1. SrLaMnN4 [P21/m]: r²SCAN electron mass (along b) 1.1 m_e, electron mass (at 5° from c) 1.4 m_e, electron mass (at 5° from the normal to the bc plane) 5.8 m_e
2. Cs2TiF5 (cesium titanium fluoride) [Pmmm]: r2SCAN+U electron mass (along a) 5.8 m_e
3. CsYbI3 (cesium ytterbium iodide) [Pnma]: r2SCAN+rVV10 electron mass (along b) 0.45 m_e, electron mass (along c) 0.82 m_e, electron mass (along a) 0.84 m_e
4. Br2NaO2U [Amm2]: r2SCAN+U electron mass (along a) 8.1 m_e, electron mass (along b) 8.5 m_e, electron mass (along c) 11 m_e
5. Cs3O2S2V [Imm2]: r2SCAN+rVV10 electron mass (along b) 2.2 m_e, electron mass (along a) 5.0 m_e, electron mass (along c) 16 m_e
6. AsBiCu2O6 [Pnma]: r²SCAN electron mass (along c) 9.7 m_e, electron mass (along b) 18 m_e, electron mass (along a) 20 m_e
7. Ag2CdGeSeTe3 [Cm]: r2SCAN+rVV10 electron mass (normal to the bc plane) 0.082 m_e, electron mass (along b) 0.091 m_e, electron mass (along c) 0.11 m_e
8. Ba4Ge2Te5Se3 [P1]: r2SCAN+rVV10 electron mass (along c) 0.32 m_e, electron mass (along a) 0.58 m_e, electron mass (normal to the ac plane) 22 m_e
9. CaF15Sb3 [P2_12_12_1]: r²SCAN electron mass (along b) 1.6 m_e, electron mass (along a) 3.0 m_e, electron mass (along c) 7.8 m_e
10. Fe-Ga compound FeGa3 [P4_2/mnm]: r²SCAN electron mass (in the ab plane) 1.7 m_e, electron mass (along c) 0.99 m_e
11. Ca8P5Cl [I-4]: r²SCAN electron mass (in the ab plane) 2.7 m_e, electron mass (along c) 0.58 m_e
12. Cs3O6RbSe2 [P-3m1]: r2SCAN+rVV10 electron mass (in the ab plane) 2.5 m_e, electron mass (along c) 3.2 m_e
13. RbLiNpCl6 (rubidium lithium neptunium chloride) [P-31c]: r2SCAN+rVV10 electron mass (in the ab plane) 40 m_e
14. BaCaF4 (barium calcium fluoride) [I4_1/amd]: r²SCAN electron mass (in the ab plane) 0.56 m_e, electron mass (along c) 0.53 m_e
15. Cl2F3HRb6 [C2/m]: r2SCAN+rVV10 electron mass (along b) 0.63 m_e, electron mass (along a) 2.0 m_e, electron mass (normal to the ab plane) 3.6 m_e
16. P2Te4O13 [P21/c]: r2SCAN+rVV10 electron mass (at 2° from a) 3.0 m_e, electron mass (along b) 8.8 m_e, electron mass (at 2° from the normal to the ab plane) 15 m_e
17. K2Tl2ZnF6 (potassium thallium zinc fluoride) [C2/m]: r²SCAN electron mass (along a) 0.71 m_e, electron mass (along b) 0.72 m_e, electron mass (normal to the ab plane) 2.1 m_e
18. BrIV [P2_1/m]: r2SCAN+U+rVV10 electron mass (along b) 1.2 m_e, electron mass (at 17° from [10−1]) 7.0 m_e
19. K2NaAlAs2 (potassium sodium aluminum arsenide) [Ibam]: r2SCAN+rVV10 electron mass (along c) 0.19 m_e, electron mass (along a) 0.19 m_e, electron mass (along b) 0.20 m_e
20. C6H2N3O7Tl [P2_1/c]: r2SCAN+rVV10 electron mass (normal to the ab plane) 3.0 m_e, electron mass (along b) 5.1 m_e, electron mass (along a) 5.9 m_e
21. Y2BiRuO8 (yttrium bismuth ruthenium oxide) [Cmmm]: r²SCAN electron mass (along a) 4.9 m_e, electron mass (along b) 4.9 m_e, electron mass (along c) 22 m_e
22. BLiO8S2 [Pc]: r²SCAN electron mass (at 12° from [10−1]) 0.67 m_e, electron mass (across that direction) 0.68 m_e
23. Br6H2Se [C2/c]: r2SCAN+rVV10 electron mass (at 4° from c) 2.6 m_e, electron mass (at 4° from the normal to the bc plane) 5.7 m_e, electron mass (along b) 11 m_e
24. Li2NpSe3 [Cmmm]: r²SCAN electron mass (along a) 4.2 m_e, electron mass (along c) 4.2 m_e